DFT results

crystal & space group & case & theory & remark & result \\
\hline
cubic hafnium nitride (HfN) & Fm-3m, cubic & diffusion of interstitial sodium & r²SCAN & - & Bader charge of Na in the lowest-energy configuration 0.73 e; magnetic moment of Na in the lowest-energy state 0.0 μ_B; defect relaxation volume in the ground state 16.6 Å³; minimum Na-N distance in the ground state 2.05 angstrom; minimum Na-Hf distance in the ground state 2.31 angstrom \\
the aqueous conversion of [Ga(NH3)3(OH)(H2O)2]²⁺ (octahedral, singlet) to [Ga(NH3)3(OH)(H2O)]²⁺ (trigonal bipyramidal, singlet) & - & balanced by liquid water & PBE0-D3(BJ)/SMD//B3LYP-D4 with no outer waters & not checked against measurements & standard ΔG at 25 °C -5.3 kJ/mol \\
ScRuP & P-62m & r2SCAN structure & r²SCAN & - & ρλ along the a axis at constant λ 94.1 ×10⁻¹⁶ Ω m²; ρλ along the c axis at constant λ 6.49 ×10⁻¹⁶ Ω m²; product of bulk resistivity and electron mean free path ρ0λ (constant λ, conductivity averaged over directions) 17.1 ×10⁻¹⁶ Ω m² \\
gas-phase dissociative ionization e⁻ + Cu(acac)(CO) → Cu(acac) + CO⁺ + 2 e⁻ & - & acac: acetylacetonato & ωB97M-V//ωB97X-D3(BJ) & not checked against measurements & thermodynamic energy threshold E_thr at 0 K 15.61 eV \\